Calculated properties

a regular C-C bond with added N near the interface of SiO2 on the polar faces of 4H-SiC (model 4), 1.1 Å into the 4H-SiC from interface 1, the Si face, (0001), of 4H-SiC against SiO2; hybrid DFT (HSE06) (remark: one site in one model; one charge is only metastable; the defect moves or rebonds away from this site; this method missed its lab check); +3/+2 CTL referenced to the 4H-SiC VBM: -0.60 eV
amorphous GaZnO_x (Ga/Zn = 1/2), Ga atom (bonded to 5 O; 3.90 Å from the defect) at an O vacancy holding one H (charge +1; as H on metal; the missing O was bonded to 2 Ga and 1 Zn; nearest metals Zn at 1.9 Å, Ga at 2.0 Å, Ga at 2.4 Å, Zn at 3.2 Å and Ga at 3.3 Å); LAK on r2SCAN geometries (remark: such values missed their lab check; a learned potential made the glass); nuclear quadrupole coupling constant C_Q of ⁷¹Ga: -20.2 MHz
Cl adlayer on the Al-terminated NiAl(100) surface, 1.0 nm² cell; r2SCAN+rVV10//rev-vdW-DF2 (remark: not checked against measurements); ΔEf per adsorbate at 10.0 nm^-2 vs. Cl2(g), mean: -2.77 eV; ΔEf per adsorbate at 12.1 nm^-2 vs. Cl2(g), mean: -2.37 eV
bare Pt(111), F atom (bonded to Pt of the surface) of adsorbed atomic F, coverage 0.94 per nm²; RPBE ΔSCF on r2SCAN+rVV10 geometries (remark: not checked against measurements); F 1s BE shift (after adding the work function of the surface without adsorbates, reference: F attached to H in HF vapor): -7.32 eV
clean monoclinic HfO2(-111) surface, C atom (bonded to 3 H and Al, and to Hf of the surface) of intact adsorbed AlMe2(OiPr), coverage 0.76 per nm²; PBEsol ΔSCF on r2SCAN+rVV10 geometries (remark: its lab check passed, but had no case like this); BE(C 1s) relative to E_vac of the surface prior to adsorption (single-line experimental calibration): 288.83 eV
gaseous OF2, name: oxygen difluoride; binary-encounter-Bethe (BEB) theory on G0W0 levels//ωB97X-D3(BJ) (remark: not checked against measurements); ⟨σ_ion v⟩ for Maxwellian electrons at kT_e = 2 eV: 1e-17 m³/s; ⟨σ_ion v⟩ for Maxwellian electrons at kT_e = 3 eV: 1.6e-16 m³/s; ⟨σ_ion v⟩ for Maxwellian electrons at kT_e = 5 eV: 1.9e-15 m³/s; ⟨σ_ion v⟩ for Maxwellian electrons at kT_e = 10 eV: 1.5e-14 m³/s
the gas-phase oxidative addition PtCl2(CO) + SiHCl3 → PtH(SiCl3)Cl2(CO); transition-state theory with Eckart tunneling on PW6B95-D3(BJ)//ωB97X-D3(BJ) (remark: the same calculation in ωB97M-V missed its lab check on rates; overstated, as the saddle lies below the reactants; may be far slower at low pressure; another path may be far faster); log10 of the high-pressure-limit rate constant (cm³ molecule⁻¹ s⁻¹) at 100 °C: -11.4; log10 of the high-pressure-limit rate constant (cm³ molecule⁻¹ s⁻¹) at 200 °C: -12.3; log10 of the high-pressure-limit rate constant (cm³ molecule⁻¹ s⁻¹) at 300 °C: -12.9; log10 of the high-pressure-limit rate constant (cm³ molecule⁻¹ s⁻¹) at 400 °C: -13.3
GaAs(110) (clean surface), O atom (bonded to 2 H, and to Ga of the surface) of intact adsorbed H2O, coverage 0.74 per nm²; PBEsol ΔSCF on r2SCAN+rVV10 geometries (remark: its lab check passed, but had no case like this); BE(O 1s) relative to E_vac of the surface prior to adsorption (single-line experimental calibration): 538.41 eV
GeF4(OH2) → GeF4 + H2O (gas phase); CCSD(T)//ωB97X-D3(BJ) (remark: not checked against measurements); energy required to break the bond at T = 0 K: 0.25 eV
an O vacancy in amorphous In-Ga oxide (In:Ga = 1:5), 180-atom sample no. 6; HSE06 (relaxed in HSE06) + transition-state theory with r2SCAN prefactors (remark: a learned potential made the glass; not checked against measurements; corrected for the glass's own relaxation); log10 D (cm²/s) at 100 °C, q = +2: -26.7; log10 D (cm²/s) at 200 °C, q = +2: -21.2; log10 D (cm²/s) at 300 °C, q = +2: -17.6
polar Pca2_1 ZrO2(001) slab between the (110) faces of two tungsten electrodes shorted together, 10 cation planes thick, bcc W strained to fit the film, abrupt single-domain model, polarization counted from cubic fluorite; r2SCAN+rVV10 (remark: not checked against measurements); zero-field Pz of the mid-film structure (cubic fluorite reference): 56.6 μC cm⁻²; electric displacement field (D) at the film midplane: 57.3 μC cm⁻²; out-of-plane strain εzz in the middle of the film (vs. bulk at the same in-plane lattice constants): -0.2 %; average out-of-plane polar cation–anion displacement in the bulk: 0.29 angstrom
amorphous Ga2O3 (a-Ga2O3), Ga atom (bonded to 4 O; 2.32 Å from the defect) at interstitial H (charge -1; as a hydroxyl; nearest metals Ga at 2.3 Å, Ga at 2.3 Å, Ga at 2.4 Å, Ga at 2.5 Å and Ga at 2.9 Å); DFT (r2SCAN) (remark: such values missed their lab check; a learned potential made the glass; metals trap two of the electrons; includes a lasting rearrangement of the glass); nuclear quadrupole coupling constant C_Q of ⁷¹Ga: -28.1 MHz; asymmetry ηQ of the quadrupole coupling tensor: 0.02
aqueous cleavage of the Si-H bond of SiH(NH2)2-H (a cluster model of hydrogen-rich nitride or polysilazane) by F⁻, 3 further explicit waters, etchant at 1 mol/L, an alternative to the lowest path found, associative path; LC-ωPBE-D3(BJ)/SMD//B3LYP-D4 (remark: this method missed its lab check); overall free-energy barrier ΔG‡ (25 °C, largest climb from the reactants or any earlier minimum): 104.9 kJ/mol
amorphous In-Zn oxide (In:Zn = 1:5), Zn atom (bonded to 4 O at 1.93 to 2.04 Å) (the lower in coupling of 2 such), defect-free, quenched sample 6; r2SCAN with semicore states (remark: such values missed their lab check; a learned potential made the glass); ⁶⁷Zn quadrupolar coupling constant C_Q: -21.6 MHz
the gas-phase ligand exchange IrCl(CO)3 + Al(C2H5)3 → Ir(C2H5)(CO)3 + Al(C2H5)2Cl; transition-state theory with Eckart tunneling on PW6B95-D3(BJ)//ωB97X-D3(BJ) (remark: not checked against measurements; overstated, as the saddle lies below the reactants); log10 of the high-pressure-limit rate constant (cm³ molecule⁻¹ s⁻¹) at 100 °C: -11.5; log10 of the high-pressure-limit rate constant (cm³ molecule⁻¹ s⁻¹) at 200 °C: -12.6; log10 of the high-pressure-limit rate constant (cm³ molecule⁻¹ s⁻¹) at 300 °C: -13.3; log10 of the high-pressure-limit rate constant (cm³ molecule⁻¹ s⁻¹) at 400 °C: -13.7
amorphous InGaO_x (In/Ga = 3/1), In atom (neighbours O at 2.01, 2.04, 2.05, 2.23 and 2.43 Å; nearest metal Ga at 3.28 Å; 2.23 Å from the defect) at an O vacancy (charge +2; the missing O was bonded to 3 In and 1 Ga; nearest metals In at 1.9 Å, In at 2.2 Å, Ga at 2.4 Å, In at 2.6 Å and In at 3.3 Å); LAK on r2SCAN geometries (remark: such values missed their lab check, which had only other elements; a learned potential made the glass); ¹¹⁵In quadrupole coupling C_Q (eQV_zz/h): 270 MHz; asymmetry ηQ of the quadrupole coupling tensor: 0.13
entrance complex for the W(CH2)(CH3)5 + NH3 abstraction channel of the gas-phase W(CH3)6 + NH2 reaction, doublet; ωB97M-V//ωB97X-D3(BJ) (remark: not checked against measurements); enthalpy change from the free reactants at 298 K: -75.7 kJ/mol
4H-SiC, fluorine at the carbon position neighboring vanadium at the silicon position, 4H polytype, charge +2, spin 1, on the hexagonal site of C and the quasi-cubic site of Si, about C1 symmetry, nucleus: Si with 4 C at 1.87 to 1.90 Å, 3.14 Å from the atom with the most spin, mean of 2 alike; DD-PBE0 on HSE06 geometries (remark: the isotropic part lacks core polarization); isotropic hyperfine interaction with the ²⁹Si nucleus: -16.7 MHz; anisotropic ²⁹Si hyperfine constant b (A∥ = a + 2b): -1.25 MHz
Mg-substituted 3C-SiC (F-43m) at a doping level of 1.5×10²¹ atoms/cm³ (3.12% of Si lattice positions), periodic array of neutral dopants, at the undoped r2SCAN lattice, no spin-orbit coupling; LAK on r2SCAN geometries (remark: not checked against measurements; its carriers are neither clearly free nor bound; the valence band edge is ill-defined); calculated mean energy of the lowest minority-spin impurity band in the gap above the valence band edge: 0.16 eV; calculated lower band edge of the lowest impurity band in the minority-spin channel inside the gap, above the valence-band top: -0.03 eV; calculated upper edge of the lowest impurity band for minority spin in the forbidden gap relative to the valence-band top: 0.62 eV; occupation of the lowest in-gap minority-spin impurity band: 93 %; localization on Mg of the lowest minority-spin impurity band in the gap: 6 %; proportion of the lowest in-gap impurity band localised on the neighbours of Mg (minority spin): 49 %
a shorted capacitor of polar (Pca21) Hf0.5Zr0.5O2 (001) between W(110) electrodes, 8 cation planes thick, ordered alloy, bcc W strained to fit the film, abrupt single-domain model, polarization counted from cubic fluorite, with Nb in place of the metal of the electrode's first plane at its top interface, polarized toward the top interface; PBEsol with a finer k-mesh on r2SCAN+rVV10 geometries (remark: the same calculation in HSE06 missed its lab check); electron injection barrier at the electrode from which the polarization points away: 1.23 eV; electron Schottky barrier height with polarization pointing toward the interface: 1.01 eV; EF − EV at the interface that the polarisation points away from: 2.82 eV; EF − EV at the interface that the polarisation points towards: 3.04 eV
ordered Hf0.5Zr0.5O2 (Pc, monoclinic), aluminum at the zirconium position neighboring tungsten at the hafnium position, polar orthorhombic phase, Hf and Zr in alternate (001) planes, charge -2, spin 3/2, about C1 symmetry, nucleus: Al with 6 O at 1.87 to 2.08 Å, part of the defect, 3.62 Å from the atom with the most spin; hybrid DFT (HSE06) (remark: the isotropic part lacks core polarization); principal ²⁷Al hyperfine coupling of smallest magnitude: 11.3 MHz; principal ²⁷Al hyperfine coupling of second-largest magnitude: 11.3 MHz; ²⁷Al principal hyperfine constant Aii (largest in magnitude): 13.7 MHz
reaction CH3NC* → CH3N* + C* on Sc/Si-terminated ScSi(010) (axes c < a < b); r2SCAN+rVV10//rev-vdW-DF2 (remark: the same calculation in rev-vdW-DF2 missed its lab check); activation energy from the adsorbed reactant: 1.25 eV
gaseous MgCp2(NH3), name: amminebis(cyclopentadienyl)magnesium; G0W0@ωB97X-D3(BJ)//ωB97X-D3(BJ); ionization energy of occupied level 1, counted from the highest, degenerate levels grouped: 7.5 eV
amorphous mixed oxide of indium, gallium and zinc in the atomic proportions 2:3:1, Ga atom (bonded to 4 O at 1.82 to 1.89 Å) (the higher in coupling of 2 such), defect-free, quenched sample 7; r2SCAN with semicore states (remark: such values missed their lab check; a learned potential made the glass); nuclear quadrupole coupling constant C_Q of ⁷¹Ga: 18.6 MHz
amorphous InZnO_x (In/Zn = 2/1), In atom (bonded to 6 O at 2.06 to 2.40 Å), defect-free, quenched sample 5; LAK on r2SCAN geometries (remark: such values missed their lab check, which had only other elements; a learned potential made the glass; the sign means little, as η is near 1); ¹¹⁵In quadrupole coupling C_Q (eQV_zz/h): 228 MHz
amorphous InGaO_x (In/Ga = 2/1), O atom (neighbours In at 2.08 Å (which has 5 O), In at 2.12 Å (5 O), In at 2.18 Å (5 O), In at 2.61 Å (6 O); 2.58 Å from the defect) at interstitial H (charge -1; as H on metal; nearest metals In at 1.9 Å, In at 1.9 Å, Ga at 2.3 Å, In at 3.2 Å and Ga at 3.3 Å); DFT (r2SCAN) (remark: not checked against measurements; a learned potential made the glass; usually not the lowest form at this charge; without the cell's charged background, about 0.2 eV higher per unit of positive charge; with the core hole its sign may differ); O 1s BE shift (initial state only) vs. mean O BE of the defect-free film: -0.24 eV; defect-induced initial-state shift in the O 1s binding energy of the same atom: -0.70 eV
amorphous GeSe2, reaction Ge-Se + H2O → Ge-OH + H-Se of one molecule with one Ge-Se bond, at one 2.34 Å bond picked for a low transition state, with the attacked Ge bonded to 4 Se, and the leaving Se to 2 Ge at an angle of 103° to the bond; r2SCAN on r2SCAN+rVV10 geometries (remark: the same calculation in r2SCAN+rVV10 missed its lab check on reaction energies; a learned potential made the glass); reaction energy relative to the gas-phase molecule and the pristine glass (negative = exothermic): 0.35 eV
the gas-phase ligand exchange MoF5 + SiCl4 → MoClF4 + SiCl3F; transition-state theory with Eckart tunneling on ωB97M-V//ωB97X-D3(BJ) (remark: not checked against measurements); log10 of the high-pressure-limit rate constant (cm³ molecule⁻¹ s⁻¹) at 100 °C: -19.8; log10 of the high-pressure-limit rate constant (cm³ molecule⁻¹ s⁻¹) at 200 °C: -18.8; log10 of the high-pressure-limit rate constant (cm³ molecule⁻¹ s⁻¹) at 300 °C: -18.1; log10 of the high-pressure-limit rate constant (cm³ molecule⁻¹ s⁻¹) at 400 °C: -17.6
clean nickel (111) surface, ordered monolayer of the phosphonic acid C6H7O3P (R-PO(OH)2 → RPO3* + H2, R = phenyl), 4.81 molecules per nm², 2 per cell; BEEF-vdW on rev-vdW-DF2 geometries (remark: not checked against measurements); per-molecule reaction energy ΔEr (from the uncoated surface and gaseous reactant, ΔEr < 0 favorable): -0.49 eV; work function of the unfunctionalized surface: 5.28 eV
the aqueous oxidation of the Ge-Si bond of GeH3-SiH3 (a cluster model of SiGe) by H2O2 with HF, 3 further explicit waters, etchant at 1 mol/L, its parts already together, multistep oxidation; ωB97M-V/SMD//B3LYP-D4 (remark: this method missed its lab check; ωB97M-V's barriers for Ge and SiGe are far above those from measured etch rates); ΔE‡_elec(gas) contribution to ΔG‡ (25 °C): 111.5 kJ/mol; contribution of implicit solvation to the free energy of activation at 25 °C: -25.2 kJ/mol; ΔZPVE term in ΔG‡ (25 °C): -4.8 kJ/mol; thermal enthalpy part of the Gibbs energy barrier at 25 °C: 0.6 kJ/mol; −TΔS‡ at 25 °C: 46.3 kJ/mol
bilayer In2S3 in the α-In2Se3 structure with oppositely polarized layers (octahedral sides inward, AbBcA BaCcB stacking), under a vertical pressure of 4 GPa, sites lettered from the bottom, anions in capitals; DFT (LDA) (remark: not checked against measurements; a layer's own planes slip at some shifts, so it may keep its form only by symmetry); interlayer distance between facing atomic planes: 2.386 angstrom; electrostatic potential jump from the vacuum below to the vacuum above: 38.1 mV; rigid-layer shear (C) mode frequency: 27.2 cm^-1; out-of-plane rigid-layer mode frequency: 46.2 cm^-1; mean on-site electrostatic potential of the top layer with respect to that of the bottom layer: 36.8 mV
vacuum-separated ZrO2 (100) slab containing 6 cation planes and constructed from the non-centrosymmetric orthorhombic structure (space group Pca2_1), polar axis c, with 1 × (3 O replaced by 2 N) on each face per 26 Å² cell; HSE06 on r2SCAN+rVV10 geometries (remark: not checked against measurements); magnitude of the vacuum potential step across the slab: 0.00 eV